Simulation summary

According to hybrid DFT (HSE06), a Ni interstitial (Ni_i) in wurtzite GaN (charge +1, spin 1/2, about Cs symmetry, nucleus: Ga with 4 N at 1.94 to 1.95 Å, 3.92 Å from the atom with the most spin, mean of 2 alike) has a quadrupole coupling eQVzz/h of ⁶⁹Ga of 11.6 MHz, a field-gradient asymmetry η of 0.37, a net spin on the atom (in its Voronoi cell) of 0.007 electrons, a net s spin on the atom (in its PAW sphere) of 0.003 electrons, a net p spin on the atom (in its PAW sphere) of 0.005 electrons and a net d spin on the atom (in its PAW sphere) of 0.001 electrons.